First-principles data

Calculations on the reaction Al(CH3CH(CH2)CH3)2(iPr-amd)* → Al(CH3CH(CH2)CH3)(iPr-amd)* + CH3CH(CH2)CH3* on Al-terminated NiAl(100) (iPr-amd: N,N'-diisopropylacetamidinate) with optB88-vdW//rev-vdW-DF2 (remark: the same calculation in rev-vdW-DF2 missed its lab check) yield a forward activation barrier from the adsorbed reactant of 0.57 eV and a transition-state energy relative to the gas-phase reactant of -1.66 eV.
Calculations on the decomposition of adsorbed Rh(cyclo[C(CHCH$_{3}$)CHCHCHCH])(1,3-cyclohexadiene) to adsorbed Rh(1,3-cyclohexadiene) and adsorbed cyclo[C(CHCH$_{3}$)CHCHCHCH] on the (100) surface of rhodium (chd: 1,3-cyclohexadiene) with RPBE//rev-vdW-DF2 (remark: a bond is so stretched that an adsorbate may be little more than its pieces; an adsorbate's ring lies on the surface, and has nearly left its metal; the barrier may be far too high, as the path may not begin at the reactant's lowest pose; the path may not begin at the reactant's pose; DFT didn't follow the whole path) yield a forward activation barrier from the adsorbed reactant of 0.41 eV.